Computed values

CdCl4Cu2 [I-42m] | HSE06 hybrid DFT | formation energy -0.9 eV/atom